Simulation summary

Re(0001) with 1.0×10¹⁴ cm⁻² Cl adsorbed on the terrace, etch step *ReCl3 + *Cl → ReCl4(g) (the Re is an adatom, and takes Cl from the terrace), cell area 1.05 nm²; r2SCAN+rVV10; r(Re-Cl) at the TS, bond formed 2.70 Å; Re–Cl distance at the saddle point, shorter of two bonds broken by the reaction 2.80 Å; Re–Cl distance at the saddle point, longer of two bonds broken by the reaction 3.98 Å; lower bound on the imaginary frequency of the transition state 37 cm⁻¹